Computed values

formula; symmetry; functional; remark; result
GeSb3; No. 166; MS0; doubtful: it relaxed to a cell whose proportions differ from the given one's by over 8%; "electronic density of states near the Fermi level (within about 0.4 eV) 0.420 states/eV per atom; mixing energy relative to Sb and Ge in the R-3m structure 19.81 meV/atom"
C3Si11; R3m; HSE; -; electronic density of states near the Fermi level (within about 0.4 eV) 0.079 states/eV per atom
ordered Hf0.5Zr1.5Sb; No. 1; HSE; -; "electronic density of states near the Fermi level (within about 0.4 eV) 0.510 states/eV per atom; ΔE_mix vs. I4/mmm Zr2Sb and I4/mmm Hf2Sb -1.757 meV/atom"
MnPdPt2O6; Cmmm; GGA-PBEsol; not the ground state; "electronic density of states near the Fermi level (within about 0.4 eV) 0.230 states/eV per atom; spin polarisation near the Fermi level 2.12 %; Voigt–Reuss–Hill shear modulus 64.35 GPa; Young's modulus E in the Hill approximation 175.4 GPa; highest Γ-point phonon frequency of the simulation cell 697.9 1/cm; largest single-site spin moment (m_max) 4.171 Bohr magnetons"